Compound	Symmetry	Functional	Remark	Result
Ta3Mo	Cmmm	r²SCAN	-	states at Fermi level with spin-orbit coupling 0.99 per eV per atom
MnScZn$_{17}$	R3m, No. 160	r²SCAN	-	electrons per atom (filled shells, Sc 3d) 2.4; band centre from the Fermi level (filled shells, Sc 3d) -1.55 eV; electrons per atom (filled shells, Mn 3d) 5.6; band centre from the Fermi level (filled shells, Mn 3d) -3.59 eV; electrons per atom (filled shells, Zn 3d) 10; band centre from the Fermi level (filled shells, Zn 3d) -7.93 eV
La$_{3}$NSb	P6$_{3}$/mmc, No. 194	r²SCAN+rVV10	metallic, and in good metals electrons carry most of the heat	bulk over shear modulus 2.06; longitudinal sound speed 3.79 km/s; transverse sound speed 2.06 km/s; mean sound speed 2.29 km/s; Debye temperature 231 K; minimum lattice thermal conductivity 0.50 W/(m K)
NbRu$_{6}$V$_{5}$	Cmmm, No. 65	r²SCAN	-	states at the Fermi level 1.00 per eV per atom